Simulation summary

With r²SCAN, we obtain for Cu4TiS4 in I-42m a ∂Pa/∂T at constant strain at room temperature of 3.3 MPa/K, a ∂Pb/∂T at constant strain at room temperature of 3.3 MPa/K and a compressive thermal stress along c per unit temperature rise in a fixed cell at room temperature of 2.9 MPa/K.